With r2SCAN+SOC, we obtain for the (100) surface of Ti5AlPb2 (I4/mcm) (10.6 Å film) a vacuum work function of 4.32 eV.